DFT results

Compound & Space group & System & Method & Remark & Result \\
\hline
InAgLi$_{2}$ & F$\bar{4}$3m & - & LDA & - & formation energy -0.4 eV per atom \\
MnTiPb$_{2}$O$_{6}$ & P4/mmm & (001) biaxial strain, ε = +1% & PBE & - & density of states within about 0.2 eV of the Fermi level 0.175 states/eV per atom; spin polarisation near the Fermi level 91.42 %; largest spin moment on one atom 2.754 μB; energy relative to the unstrained cell 1.939 meV/atom; mean in-plane stress, positive in tension 2.713 GPa \\
ZrAl$_{2}$BaO$_{6}$ & R32 & - & PBE & - & volume 11 Å³ per atom \\
Pt$_{3}$W & I4/mmm & (001) biaxial strain, ε = -2.25% & r²SCAN & without LO-TO splitting & highest zone-center phonon 207 cm⁻¹ \\